{"compound": "spinel MgRh2O4", "space_group": "Fd-3m", "system": "(211) surface", "method": "r2SCAN", "surface formation energy [J/m^2]": 2.02}
{"compound": "tetragonal Ga₄Te(211) slab", "space_group": "#87", "method": "r2SCAN+rVV10", "remark": "perhaps lowered by a distortion", "surface formation energy [J/m^2]": 0.03}
{"compound": "tetragonal Hf₄ZrN₄(001) slab", "space_group": "#87", "method": "r2SCAN", "surface formation energy [J/m^2]": 1.68}
{"compound": "Sr3Mg7Ga4", "space_group": "C2/m", "system": "(20-1) surface", "method": "r2SCAN", "surface formation energy [J/m^2]": 0.75}